First-principles data

1. reaction Cu(hfac)(vtms)* → Cu(vtms)* + hfac* on Al-terminated θ-CuAl2(001) precovered with 5.5 C2H5 per nm², 1.83 nm² cell, hfac: hexafluoroacetylacetonate, vtms: vinyltrimethylsilane, SiC5H12: optB88-vdW//rev-vdW-DF2 (remark: the same calculation in rev-vdW-DF2 missed its lab check on clean surfaces' barriers; the surface itself rearranges; it may split as it lands; the layer rearranges into a higher form than its reference, and a lower one may exist; no saddle was found on the path) energy of the proposed path's top above the adsorbed reactant 1.18 eV
2. AlN, P on the N site, total magnetization (μB): 0 for q = +2, 1 for q = +1, metastable minimum for q = +2: HISS (remark: this method missed its lab check) transition level above valence band (+2/+1) 0.95 eV, transition level below conduction band (+2/+1) 5.67 eV
3. gaseous MnCp(C2Me2)(CO), name: (2-butyne)(carbonyl)(cyclopentadienyl)manganese: ωB97M-V//ωB97X-D3(BJ) (remark: the singlet is spin-contaminated, so the true gap may differ much; a ground state's spin is unsure) electronic energy of the singlet relative to the triplet 0.10 eV
4. hydroxylated α-Al2O3(0001) with a bridging OH density of 15.3 nm⁻², band of the Al-O stretch of OH bonded to two Al (3 modes per cell) at the reacting site after the step O-H* + HfCl4 → O-HfCl3* + HCl, simulation cell of 1.4 nm²: rev-vdW-DF2 (remark: not checked against measurements; the product may have lower forms; less sure, as it couples to atoms that were held) infrared intensity (per cell, field normal to the surface) 8.4 km/mol
5. reaction Ru(C6H6)(chd)* → Ru(chd)* + C6H6* on Ru(0001) precovered with 7.5 CO per nm², 1.59 nm² cell, chd: 1,3-cyclohexadiene: optB88-vdW//rev-vdW-DF2 (remark: the same calculation in rev-vdW-DF2 missed its lab check on clean surfaces' barriers; the path may rise further; any barrier to entering the layer is left out; only an estimate, as no saddle converged) energy of the transition state relative to the gas-phase reactant -0.94 eV
6. aqueous cleavage of the Si-Si bond of SiH2-SiH2 in the ring SiH2(SiH2)4 (a cluster model of amorphous silicon) by HF, adduct-free direct pathway, 1 M etchant, 3 added explicit waters: PBE0-D3(BJ)/SMD//B3LYP-D4 (remark: this method missed its lab check) Gibbs energy of the reactant complex relative to the separated reactants (25 °C) 28.8 kJ/mol, Gibbs energy of the transition state relative to the separated reactants (Si-F forms, Si-Si breaks and 4 H transfers, 25 °C) 108.0 kJ/mol, Gibbs energy of the product complex relative to the separated reactants (25 °C) -29.9 kJ/mol
7. a free-standing (0001) film of 6 cation layers cut from hexagonal (P-3m1) La2O3, indexed on a 3.9 × 3.9 × 6.1 Å cell, 2×2 cell, bare, doped with 2 N for O and 1 O vacancy per 53 Å² cell, dopants in the second cation layer: r2SCAN+rVV10 (remark: not checked against measurements) solution energy (taking up NH3 and giving off H2O) 4.080 eV per N, change on doping in the vacuum-level step (face near the dopants minus far face) -0.47 eV
8. amorphous indium gallium zinc oxide with an atomic ratio of In:Ga:Zn = 3:1:2, In atom (bonded to 5 O and 1 H; to 5 O without the defect; 1.96 Å from the defect) at an O vacancy holding one H (charge -1; as H on metal; the missing O was bonded to 1 In and 2 Zn; nearest metals Zn at 1.8 Å, In at 1.9 Å, Zn at 1.9 Å, In at 3.1 Å and Ga at 3.5 Å): LAK on r2SCAN geometries (remark: such values missed their lab check, which had only other elements; a learned potential made the glass; it may ionize in a larger cell; metals trap two of the electrons, and in HSE06 such forms are almost never as stable as charge +1) quadrupole coupling C_Q of ¹¹⁵In 127 MHz
9. amorphous InGaZnO4 generated with a cooling rate of 270 K/ps, O atom (bonded to 2 In, 1 Ga and 1 Zn; 3.53 Å from the defect) at an O vacancy with one H 3.5 Å away (charge -1; as H on metal; the missing O was bonded to 1 In and 3 Zn; the metals nearest to the vacant site are In at 1.6 Å, In at 1.8 Å, Zn at 2.0 Å, Zn at 3.6 Å and In at 3.9 Å): r2SCAN (remark: not checked against measurements; a learned potential made the glass; metals trap two of the electrons, and in HSE06 such forms are almost never as stable as charge +1; includes a lasting rearrangement of the glass; without the cell's charged background, about 0.2 eV higher per unit of positive charge; with the core hole its sign may differ) initial-state O 1s binding-energy shift (relative to its element's mean in the defect-free film) 0.42 eV, initial-state O 1s binding-energy shift (relative to the same atom without the defect) -0.13 eV
10. trigonal Ni2Al3 (P-3m1), I_i migration, I replacing Al at rest, the Al atom expelled, slowest in-plane direction of (001): r2SCAN + harmonic transition-state theory (remark: not checked against measurements; the lowest interstitial has a host atom off its site, which may take a high barrier to reach; in the undisturbed crystal it would dissolve less, bind to vacancies much more strongly and perhaps move faster; one saddle of the network is mostly a move of host atoms, with an assumed prefactor; most of the impurity would be trapped at vacancies, so a measured diffusivity would be lower; reaching this path from the most stable site may cost more) log10 of the diffusivity in m²/s (100 °C) -28.2, log10 of the diffusivity in m²/s (400 °C) -18.8, log10 of the diffusivity in m²/s (800 °C) -14.4, activation energy of diffusion (Arrhenius slope at 400 °C) 1.56 eV, log10 of the diffusion prefactor D0 in m²/s (400 °C) -7.1
11. a-Ga-Zn-O (cation ratio Ga:Zn = 2:1), Ga atom (with a share of the trapped electrons; neighbours O at 1.87, 1.91 and 1.91 Å; nearest metal Ga at 2.52 Å; 2.47 Å from the defect) at interstitial H (charge -1; as a hydroxyl; nearest metals Zn at 2.3 Å, Ga at 2.5 Å, Ga at 3.1 Å, Zn at 3.4 Å and Ga at 3.4 Å): r2SCAN ΔSCF (remark: not checked against measurements; a learned potential made the glass; metals trap two of the electrons; without the cell's charged background, about 0.2 eV higher per unit of positive charge) core-level Ga 2p binding-energy shift (relative to its element's mean in the defect-free film) -0.63 eV
12. gaseous Hguan, name: N,N'-diisopropyl-N'',N''-dimethylguanidine: G0W0@ωB97X-D3(BJ)//ωB97X-D3(BJ) (remark: not checked against measurements) binding energy of occupied level 27 (counted from the highest, with levels of like energy grouped) 27.9 eV, binding energy of occupied level 28 (counted from the highest, with levels of like energy grouped) 29.9 eV